Crystal & Symmetry & Theory & Result \\
\hline
C$_{14}$H$_{15}$N$_{3}$ & P$\bar{1}$, No. 2 & r2SCAN+rVV10 & splitting of the top two valence bands 0.10 eV \\
VMoRu & P4/nmm & r2SCAN & bulk modulus 255 GPa \\
TmRhB$_{4}$ & Pbam, No. 55 & r2SCAN & plasma frequency 2.87 eV; root mean square (RMS) electron velocity on the Fermi surface 3.86 ×10⁵ m/s; ρ$_{0λ}$ product 24.7 ×10⁻¹⁶ Ω m²; minimum plasma frequency 2.39 eV; max. plasma freq. 3.10 eV; product of resistivity and electron mean free path along the most favourable axis 20.8 ×10⁻¹⁶ Ω m² \\
Ni$_{2}$Bi$_{3}$ & R$\bar{3}$c, No. 167 & r2SCAN & resistivity–mean free path product along the worst axis 16.2 ×10⁻¹⁶ Ω m² \\